Simulation summary

According to MACE-MPA-0 (machine-learned potential), PrOF in P4/nmm has an atomic volume of 14 A^3/atom.